Formula; Case; Method; Remark; log10 of the reaction rate per free site (s⁻¹) from the gas at 1 Torr and 150 °C; log10 of the reaction rate per free site (s⁻¹) from the gas at 1 Torr and 250 °C; log10 of the reaction rate per free site (s⁻¹) from the gas at 1 Torr and 350 °C; lg(k/s⁻¹) at 150 °C, reactant already adsorbed; lg(k/s⁻¹) at 250 °C, reactant already adsorbed; lg(k/s⁻¹) at 350 °C, reactant already adsorbed
(101) surface of α-cristobalite SiO2 with 4.9 F/nm²; ligand transfer F* + CH3COOH → CH3COO* + HF, which hands CH3COO to a top Si atom (originally bonded to 3 O and 1 F), A = 1.63 nm² per surface cell; transition-state theory on rev-vdW-DF2//r²SCAN+rVV10; r2SCAN+rVV10 missed its lab check on barriers; -5.9; -4.7; -3.9; 1.3; 3.2; 4.5